{"compound": "YMg5Zn14O(OH)20F19(001) surface", "space_group": "P1, #1", "method": "r²SCAN", "E_surf [J/m²]": 0.68}
{"compound": "PbSn2GeTe4(11-20) surface", "space_group": "R3m, #160", "method": "r2SCAN+rVV10", "E_surf [J/m²]": 0.43}
{"compound": "ZnGeWO6", "space_group": "P312", "system": "(0001) surface", "method": "r²SCAN", "remark": "may be polar", "E_surf [J/m²]": 1.48}
{"compound": "CdGa2SnN4(121) surface", "space_group": "I-4, #82", "method": "r²SCAN", "E_surf [J/m²]": 1.84}
{"compound": "PbSnP4N8(011) surface", "space_group": "Pc, #7", "method": "r2SCAN+rVV10", "remark": "may be polar", "E_surf [J/m²]": 1.33}
{"compound": "MgAl6SiAs8(110) surface", "space_group": "P-42m, #111", "method": "r²SCAN", "E_surf [J/m²]": 0.83}
{"compound": "Sc2WAl3(101) surface", "space_group": "Cmcm, #63", "method": "r²SCAN", "E_surf [J/m²]": 1.84}
{"compound": "Ca3Cu2Al2O5S2(105) surface", "space_group": "I4/mmm, #139", "method": "r²SCAN", "remark": "may be polar", "E_surf [J/m²]": 1.20}
{"compound": "Sc5Ta3N10(10-1) surface", "space_group": "C2/m, #12", "method": "r²SCAN", "E_surf [J/m²]": 1.28}
{"compound": "ZrPd2Pt(021) surface", "space_group": "Cmcm, #63", "method": "r²SCAN", "E_surf [J/m²]": 1.98}
{"compound": "NiIrP6(010) surface", "space_group": "Pmmn, #59", "method": "r²SCAN", "E_surf [J/m²]": 1.10}
{"compound": "BiCu2O4(101) surface", "space_group": "I4_1/a, #88", "method": "r2SCAN+U+rVV10", "remark": "may be polar", "E_surf [J/m²]": 1.27}
{"compound": "CaGeI4", "space_group": "Cmmm", "system": "(130) surface", "method": "r²SCAN", "E_surf [J/m²]": 0.12}
{"compound": "La3As2S(103) surface", "space_group": "Immm, #71", "method": "r²SCAN", "E_surf [J/m²]": 0.64}
{"compound": "Ni3Ga2GeSi3(510) surface", "space_group": "Cmce, #64", "system": "spin-unpolarized", "method": "r²SCAN", "remark": "perhaps lowered by a distortion", "E_surf [J/m²]": 1.20}
{"compound": "Zr2AuN", "space_group": "P63/mmc", "system": "(10-10) surface", "method": "r²SCAN", "E_surf [J/m²]": 1.48}
{"compound": "orthorhombic perovskite CaHfO3(001) surface", "method": "r²SCAN", "E_surf [J/m²]": 1.42}
{"compound": "HfAl8C7(0001) surface", "space_group": "R-3m, #166", "method": "r²SCAN", "E_surf [J/m²]": 1.20}
{"compound": "PaNi5(21-30) surface", "space_group": "P6/mmm, #191", "method": "r²SCAN", "E_surf [J/m²]": 2.29}
{"compound": "Li2SrSiO4", "space_group": "Ama2", "system": "(100) surface", "method": "r²SCAN", "E_surf [J/m²]": 0.86}
{"compound": "MoAlGe(001) surface", "space_group": "F222, #22", "method": "r²SCAN", "E_surf [J/m²]": 2.03}
{"compound": "BiSe2(01-12) surface", "space_group": "P-3m1, #164", "method": "r2SCAN+rVV10", "E_surf [J/m²]": 0.22}
{"compound": "Zn4PS2I(110) surface", "space_group": "I-42m, #121", "method": "r²SCAN", "E_surf [J/m²]": 0.43}
{"compound": "Cr4ZrN5(201) surface", "space_group": "C2/m, #12", "method": "r²SCAN", "E_surf [J/m²]": 1.71}